Calculated properties

- cubic Sm₂RhPd₃In₂ intermetallic [Pn3̄m]: DFT (PBE) volume 20.1 Å³ per atom
- tetragonal thallium gold sulfide (TlAuS₂) [P4/mbm]: DFT (PBEsol) volume 23.9 Å³ per atom
- tetragonal Y₄Cu₃O₄Se₄ [P4̄2m]: DFT (PBE) net moment 0.00 μB per atom
- tetragonal NaClO₄ [I4₁/a], spin-unpolarized: r2SCAN meta-GGA theoretical band gap 6.25 eV
- Ag(NO2)2 [C2/m]: HSE06 hybrid DFT theoretical least direct gap 0.94 eV
- rhombohedral RbSb(BF₄)F₃ [R3m]: DFT (PBE) theoretical band gap 5.47 eV
- rhombohedral manganese platinum fluoride (MnPtF₆) [R3̄], transition: Néel: r2SCAN+U fit to orders, Monte Carlo Néel temperature by the fit to orders 17 K
- orthorhombic barium copper scandium telluride (BaCuScTe₃) [Cmcm]: HSE06 hybrid DFT net moment 0.00 μB per atom